Simulation summary

When the reaction IrH(PF3)4(g) + SiH2Cl2(g) → IrSi(s) + 4 PF3(g) + 1/2 H2(g) + 2 HCl(g) is calculated with optB88-vdW//rev-vdW-DF2 (remark: this method missed its lab check, putting depositions too far uphill), the electronic reaction energy is 2.23 eV, the reaction free energy with each gas at 1 bar (200 °C) is -1.25 eV, the reaction free energy with each gas at 1 bar (300 °C) is -1.91 eV and the reaction free energy with each gas at 1 bar (400 °C) is -2.56 eV.
When the reaction Rh(EtCp)(CO)2(g) + 41/2 H2O2(g) → Rh(s) + 9 CO2(g) + 25 H2O(g) is calculated with r2SCAN+rVV10//rev-vdW-DF2 (remark: this method missed its lab check, putting depositions too far uphill), the electronic reaction energy is -66.19 eV, the reaction free energy with each gas at 1 bar (200 °C) is -74.43 eV, the reaction free energy with each gas at 1 bar (300 °C) is -76.06 eV and the reaction free energy with each gas at 1 bar (400 °C) is -77.65 eV.
We ran rev-vdW-DF2 on the reaction 3/2 [RhCl(PF3)2]2(g) + 11/2 SiH4(g) → Rh3Si4(s) + 6 PF3(g) + 3/2 SiCl2(g) + 11 H2(g) (remark: this method missed its lab check, putting depositions too far uphill) and found that its electronic reaction energy is -2.79 eV, its reaction free energy with each gas at 1 bar (200 °C) is -10.88 eV, its reaction free energy with each gas at 1 bar (300 °C) is -12.39 eV and its reaction free energy with each gas at 1 bar (400 °C) is -13.90 eV.
When the reaction Ru(CH2CHCH2)2(cod)(g) + 3 CH3CH(CH3)OH(g) → Ru(s) + 3 CH3C(CH3)O(g) + 14/3 CH3CHCH2(g) (cod: 1,5-cyclooctadiene) is calculated with RPBE//rev-vdW-DF2 (remark: this method missed its lab check, putting depositions too far uphill), the electronic reaction energy is -1.18 eV, the reaction free energy with each gas at 1 bar (200 °C) is -5.51 eV, the reaction free energy with each gas at 1 bar (300 °C) is -6.33 eV and the reaction free energy with each gas at 1 bar (400 °C) is -7.13 eV.
We ran optB88-vdW//rev-vdW-DF2 on the reaction Ni(CH2CHCH2)2(g) + H2(g) → Ni(s) + 2 CH3CHCH2(g) (remark: this method missed its lab check, putting depositions too far uphill) and found that its electronic reaction energy is -1.66 eV, its reaction free energy with each gas at 1 bar (200 °C) is -1.73 eV, its reaction free energy with each gas at 1 bar (300 °C) is -1.79 eV and its reaction free energy with each gas at 1 bar (400 °C) is -1.83 eV.
We ran RPBE//rev-vdW-DF2 on Ti(C₆H₆)₂(g) + 2 SiH₄(g) → TiSi₂(s) + 2 C₆H₆(g) + 4 H₂(g) (remark: this method missed its lab check, putting depositions too far uphill) and found that its electronic reaction energy is -2.01 eV, its reaction free energy with each gas at 1 bar (200 °C) is -3.69 eV, its reaction free energy with each gas at 1 bar (300 °C) is -4.01 eV and its reaction free energy with each gas at 1 bar (400 °C) is -4.35 eV.
When the reaction MoBr4(g) + 4 SiH3N(CH3)2(g) → MoSi2(s) + 4 HN(CH3)2(g) + 2 SiBr2(g) + 4 H2(g) is calculated with rev-vdW-DF2 (remark: this method missed its lab check, putting depositions too far uphill), the electronic reaction energy is -0.35 eV, the reaction free energy with each gas at 1 bar (200 °C) is -3.11 eV, the reaction free energy with each gas at 1 bar (300 °C) is -3.69 eV and the reaction free energy with each gas at 1 bar (400 °C) is -4.26 eV.
We ran RPBE//rev-vdW-DF2 on the reaction Mo((CH3)3CN)2(N(CH3)2)2(g) + 2 BH3(g) → Mo(s) + 2 BH2N(CH3)2(g) + 8/3 CH3CHCH2(g) + 2 H2(g) + N2(g) (remark: this method missed its lab check, putting depositions too far uphill) and found that its electronic reaction energy is -1.85 eV, its reaction free energy with each gas at 1 bar (200 °C) is -5.53 eV, its reaction free energy with each gas at 1 bar (300 °C) is -6.22 eV and its reaction free energy with each gas at 1 bar (400 °C) is -6.89 eV.
When the reaction Ni(tmeda)Cl2(g) + 3 SiH2Cl2(g) → NiSi2(s) + tmeda(g) + SiCl2(g) + 6 HCl(g) (tmeda: tetramethylethylenediamine) is calculated with r2SCAN+rVV10//rev-vdW-DF2 (remark: this method missed its lab check, putting depositions too far uphill), the electronic reaction energy is 5.05 eV, the reaction free energy with each gas at 1 bar (200 °C) is 2.16 eV, the reaction free energy with each gas at 1 bar (300 °C) is 1.61 eV and the reaction free energy with each gas at 1 bar (400 °C) is 1.06 eV.
When the reaction IrH(PF3)4(g) + 5 AlH3(N(CH3)3)(g) → IrAl(s) + 4 AlF3(g) + 5 N(CH3)3(g) + 2 H2(g) + 4 PH3(g) is calculated with RPBE//rev-vdW-DF2 (remark: this method missed its lab check, putting depositions too far uphill), the electronic reaction energy is -11.13 eV, the reaction free energy with each gas at 1 bar (200 °C) is -17.83 eV, the reaction free energy with each gas at 1 bar (300 °C) is -19.15 eV and the reaction free energy with each gas at 1 bar (400 °C) is -20.45 eV.
When the reaction TiBr₄(g) + 3/2 Si₂H₆(g) → TiSi(s) + 2 SiBr₂(g) + 9/2 H₂(g), per TiBr₄ consumed is calculated with RPBE//rev-vdW-DF2 (remark: this method missed its lab check, putting depositions too far uphill), the electronic reaction energy is 2.82 eV, the reaction free energy with each gas at 1 bar (200 °C) is 0.34 eV, the reaction free energy with each gas at 1 bar (300 °C) is -0.12 eV and the reaction free energy with each gas at 1 bar (400 °C) is -0.59 eV.
We ran r2SCAN+rVV10//rev-vdW-DF2 on the reaction W((CH3)3CN)2(N(CH3)2)2(g) + 5 SiH2Cl2(g) → WSi2(s) + 2 CH3C(CH2)CH3(g) + 2 CH3NCH2(g) + 3 SiCl2(g) + 2 H2(g) + 4 HCl(g) + 2 NH3(g) (remark: this method missed its lab check, putting depositions too far uphill) and found that its electronic reaction energy is 10.00 eV, its reaction free energy with each gas at 1 bar (200 °C) is 3.32 eV, its reaction free energy with each gas at 1 bar (300 °C) is 2.04 eV and its reaction free energy with each gas at 1 bar (400 °C) is 0.75 eV.
When the reaction Ru(s) + O2(g) → RuO2(s) is calculated with optB88-vdW//rev-vdW-DF2 (remark: not checked against measurements), the electronic reaction energy is -3.79 eV, the reaction free energy with each gas at 1 bar (200 °C) is -2.83 eV, the reaction free energy with each gas at 1 bar (300 °C) is -2.64 eV and the reaction free energy with each gas at 1 bar (400 °C) is -2.45 eV.
We ran RPBE//rev-vdW-DF2 on the reaction Ru(acac)3(g) + 2 SiH3Cl(g) → RuSi(s) + 3 CH3CHO(g) + 2 CH3CCH(g) + SiCl2(g) + 3 CO(g) + 7/2 H2(g) (acac: acetylacetonate) (remark: this method missed its lab check, putting depositions too far uphill) and found that its electronic reaction energy is 6.30 eV, its reaction free energy with each gas at 1 bar (200 °C) is -1.71 eV, its reaction free energy with each gas at 1 bar (300 °C) is -3.18 eV and its reaction free energy with each gas at 1 bar (400 °C) is -4.65 eV.
We ran rev-vdW-DF2 on the reaction TiCpCl3(g) + 5/2 [AlCl3]2(g) + 15/2 H2(g) → Al3Ti(s) + AlCp(g) + AlCl3(g) + 15 HCl(g) (remark: this method missed its lab check, putting depositions too far uphill) and found that its electronic reaction energy is 19.13 eV, its reaction free energy with each gas at 1 bar (200 °C) is 14.71 eV, its reaction free energy with each gas at 1 bar (300 °C) is 13.82 eV and its reaction free energy with each gas at 1 bar (400 °C) is 12.95 eV.
When the reaction Co(acac)2(g) + 3 SiH2Cl2(g) → CoSi2(s) + CH3CHCHC(CH3)O(g) + CH3CCH(g) + SiCl2(g) + HCHO(g) + CO(g) + 4 HCl(g) + H2O(g) (acac: acetylacetonate) is calculated with RPBE//rev-vdW-DF2 (remark: this method missed its lab check, putting depositions too far uphill), the electronic reaction energy is 5.90 eV, the reaction free energy with each gas at 1 bar (200 °C) is 1.23 eV, the reaction free energy with each gas at 1 bar (300 °C) is 0.33 eV and the reaction free energy with each gas at 1 bar (400 °C) is -0.57 eV.
When the reaction 13 CoSi2(s) + Co(acac)2(g) → 14 CoSi(s) + 2 SiO2(s) + 10 SiC(s) + 7 H2(g) (acac: acetylacetonate) is calculated with RPBE//rev-vdW-DF2 (remark: this method missed its lab check, putting depositions too far uphill), the electronic reaction energy is -9.16 eV, the reaction free energy with each gas at 1 bar (200 °C) is -12.75 eV, the reaction free energy with each gas at 1 bar (300 °C) is -13.19 eV and the reaction free energy with each gas at 1 bar (400 °C) is -13.63 eV.
We ran optB88-vdW//rev-vdW-DF2 on the reaction NbF5(g) + Si2Cl6(g) + 11/2 H2(g) → NbSi2(s) + 6 HCl(g) + 5 HF(g) (remark: this method missed its lab check, putting depositions too far uphill) and found that its electronic reaction energy is 8.38 eV, its reaction free energy with each gas at 1 bar (200 °C) is 6.20 eV, its reaction free energy with each gas at 1 bar (300 °C) is 5.69 eV and its reaction free energy with each gas at 1 bar (400 °C) is 5.19 eV.
When the reaction 3 Ir(CH2CHCH2)(CO)3(g) + 5 SiH3N(CH3)2(g) → Ir3Si5(s) + 3 CH3CHCH2(g) + 5 CH3NCH2(g) + 9 CO(g) + 17/2 H2(g) is calculated with rev-vdW-DF2 (remark: this method missed its lab check, putting depositions too far uphill), the electronic reaction energy is 5.77 eV, the reaction free energy with each gas at 1 bar (200 °C) is -6.53 eV, the reaction free energy with each gas at 1 bar (300 °C) is -8.79 eV and the reaction free energy with each gas at 1 bar (400 °C) is -11.05 eV.
When the reaction Pt(CH3)2(CO)2(g) → Pt(s) + 2 CO(g) + 2 CH3(g) is calculated with r2SCAN+rVV10//rev-vdW-DF2 (remark: this method missed its lab check, putting depositions too far uphill), the electronic reaction energy is 3.83 eV, the reaction free energy with each gas at 1 bar (200 °C) is 1.52 eV, the reaction free energy with each gas at 1 bar (300 °C) is 1.11 eV and the reaction free energy with each gas at 1 bar (400 °C) is 0.70 eV.
When the reaction Ir(acac)(CO)2(g) + 9/2 O2(g) → Ir(s) + 6 CO2(g) + CO(g) + 7/2 H2(g) (acac: acetylacetonate) is calculated with RPBE//rev-vdW-DF2 (remark: this method missed its lab check, putting depositions too far uphill), the electronic reaction energy is -16.79 eV, the reaction free energy with each gas at 1 bar (200 °C) is -20.23 eV, the reaction free energy with each gas at 1 bar (300 °C) is -20.81 eV and the reaction free energy with each gas at 1 bar (400 °C) is -21.41 eV.
When the reaction Ir(acac)(CO)2(g) + 6 Al(CH3)2Cl(g) → IrAl3(s) + AlH2(acac)(g) + 2 AlCl3(g) + 6 C2H2(g) + 2 CO(g) + 11 H2(g) (acac: acetylacetonate) is calculated with RPBE//rev-vdW-DF2 (remark: this method missed its lab check, putting depositions too far uphill), the electronic reaction energy is 17.58 eV, the reaction free energy with each gas at 1 bar (200 °C) is 7.12 eV, the reaction free energy with each gas at 1 bar (300 °C) is 5.45 eV and the reaction free energy with each gas at 1 bar (400 °C) is 3.76 eV.
When the reaction TiBr4(g) + 5/2 [AlCl3]2(g) + 7/2 H2(g) → TiAl(s) + 4 AlBrCl2(g) + 7 HCl(g) is calculated with optB88-vdW//rev-vdW-DF2 (remark: this method missed its lab check, putting depositions too far uphill), the electronic reaction energy is 10.89 eV, the reaction free energy with each gas at 1 bar (200 °C) is 7.63 eV, the reaction free energy with each gas at 1 bar (300 °C) is 6.98 eV and the reaction free energy with each gas at 1 bar (400 °C) is 6.35 eV.
We ran optB88-vdW//rev-vdW-DF2 on the reaction Pt(MeCp)(CH3)3(g) + SiH2Cl2(g) → PtSi(s) + cyclo[C(CH2)CHCHCHCH](g) + 3/2 C2H4(g) + 2 H2(g) + 2 HCl(g) (remark: this method missed its lab check, putting depositions too far uphill) and found that its electronic reaction energy is 1.79 eV, its reaction free energy with each gas at 1 bar (200 °C) is -1.43 eV, its reaction free energy with each gas at 1 bar (300 °C) is -1.99 eV and its reaction free energy with each gas at 1 bar (400 °C) is -2.56 eV.
We ran optB88-vdW//rev-vdW-DF2 on the reaction TaCp(CO)4(g) + 2/3 Si3H8(g) → TaSi2(s) + 5/2 C2H4(g) + 4 CO(g) + 1/6 H2(g) (remark: this method missed its lab check, putting depositions too far uphill) and found that its electronic reaction energy is 2.30 eV, its reaction free energy with each gas at 1 bar (200 °C) is -1.03 eV, its reaction free energy with each gas at 1 bar (300 °C) is -1.73 eV and its reaction free energy with each gas at 1 bar (400 °C) is -2.41 eV.
When the reaction Ta(N(CH3)2)5(g) + 3/2 [AlI3]2(g) + 2 H2(g) → Al3Ta(s) + 5 CH3NCH2(g) + 9 HI(g) is calculated with rev-vdW-DF2 (remark: this method missed its lab check, putting depositions too far uphill), the electronic reaction energy is 15.42 eV, the reaction free energy with each gas at 1 bar (200 °C) is 7.36 eV, the reaction free energy with each gas at 1 bar (300 °C) is 5.93 eV and the reaction free energy with each gas at 1 bar (400 °C) is 4.51 eV.
When the reaction Ni(acac)2(g) + SiH3CH3(g) → NiSi(s) + 1/2 CH2CCHCCH(g) + 3/2 CH3CCH(g) + 4 CO(g) + 6 H2(g) (acac: acetylacetonate) is calculated with optB88-vdW//rev-vdW-DF2 (remark: this method missed its lab check, putting depositions too far uphill), the electronic reaction energy is 10.24 eV, the reaction free energy with each gas at 1 bar (200 °C) is 1.98 eV, the reaction free energy with each gas at 1 bar (300 °C) is 0.55 eV and the reaction free energy with each gas at 1 bar (400 °C) is -0.88 eV.
When the reaction Sc(Me-amd)Cp2(g) + 5/2 [AlCl3]2(g) + 7 H2(g) → Al3Sc(s) + Al(Me-amd)Cl2(g) + AlCp(g) + CpH(g) + 13 HCl(g) (Me-amd: N,N'-dimethylacetamidinate) is calculated with RPBE//rev-vdW-DF2 (remark: this method missed its lab check, putting depositions too far uphill), the electronic reaction energy is 15.63 eV, the reaction free energy with each gas at 1 bar (200 °C) is 11.48 eV, the reaction free energy with each gas at 1 bar (300 °C) is 10.62 eV and the reaction free energy with each gas at 1 bar (400 °C) is 9.79 eV.
We ran RPBE//rev-vdW-DF2 on the reaction 5/2 [Al(N(CH3)2)3]2(g) + TaCl5(g) → Ta(s) + 5 Al(N(CH3)2)2Cl(g) + 5 CH3NCH2(g) + 5/2 H2(g) (remark: this method missed its lab check, putting depositions too far uphill) and found that its electronic reaction energy is 6.16 eV, its reaction free energy with each gas at 1 bar (200 °C) is -2.31 eV, its reaction free energy with each gas at 1 bar (300 °C) is -3.86 eV and its reaction free energy with each gas at 1 bar (400 °C) is -5.40 eV.
We ran r2SCAN+rVV10//rev-vdW-DF2 on the reaction Co(Me-amd)2(g) + 3/2 Al(CH3)2Cl(g) → CoAl(s) + 1/2 AlCl3(g) + 2 CH3CN(g) + 5/2 C2H2(g) + 2 HCN(g) + 7 H2(g) (Me-amd: N,N'-dimethylacetamidinate) (remark: this method missed its lab check, putting depositions too far uphill) and found that its electronic reaction energy is 12.30 eV, its reaction free energy with each gas at 1 bar (200 °C) is 3.51 eV, its reaction free energy with each gas at 1 bar (300 °C) is 2.05 eV and its reaction free energy with each gas at 1 bar (400 °C) is 0.58 eV.
We ran r2SCAN+rVV10//rev-vdW-DF2 on the reaction 6 TiAl(s) + Ti(CH3)Cl3(g) → 3 TiAl2(s) + 3/2 TiCl2(s) + 3/2 TiH2(s) + TiC(s) (remark: this method missed its lab check, putting depositions too far uphill) and found that its electronic reaction energy is -4.72 eV, its reaction free energy with each gas at 1 bar (200 °C) is -3.37 eV, its reaction free energy with each gas at 1 bar (300 °C) is -3.06 eV and its reaction free energy with each gas at 1 bar (400 °C) is -2.76 eV.
We ran r2SCAN+rVV10//rev-vdW-DF2 on the reaction Ni(tmeda)Cl2(g) + 5/2 AlH(CH3)2(g) → NiAl(s) + 5/6 Al(CH3)3(g) + 2/3 AlCl3(g) + tmeda(g) + 5/2 CH4(g) (tmeda: tetramethylethylenediamine) (remark: this method missed its lab check, putting depositions too far uphill) and found that its electronic reaction energy is -5.08 eV, its reaction free energy with each gas at 1 bar (200 °C) is -5.58 eV, its reaction free energy with each gas at 1 bar (300 °C) is -5.72 eV and its reaction free energy with each gas at 1 bar (400 °C) is -5.84 eV.